DFT results

formula	system	method	remark	result
breakdown of CHC(C)O already adsorbed on Al/Ru-terminated RuAl(110) into CCO* and CH*	-	harmonic transition-state theory on rev-vdW-DF2	this method missed its lab check on barriers	log10 of the forward rate constant in s⁻¹ (200 °C) 11.9; log10 of the forward rate constant in s⁻¹ (300 °C) 12.1; log10 of the forward rate constant in s⁻¹ (400 °C) 12.3; log10 of the backward rate constant in s⁻¹ (300 °C, per site at unit coverages) 3.8
otherwise H-covered Si(001)-2×1	reaction SbCl3(g) → SbCl2* + Cl* (dissociative adsorption) at neighbouring atoms of two dimers in one row (bare Si and bare Si), 2.36 nm² cell	r2SCAN+rVV10	this method missed its lab check on barriers; no saddle was found	activation barrier (from the start of the path) 0.00 eV